omega-Zr (space group P6/mmm, No. 191), (0001) face, t<sub>film</sub> = 14.5 Å by DFT-r2SCAN -> DOS near E<sub>F</sub> (about ±0.2 eV) 1.097 states/eV per atom
TiSi, (010) film, about 8 Å thick, with Hf for the outermost Ti by AM05 -> work function Φ 3.13 eV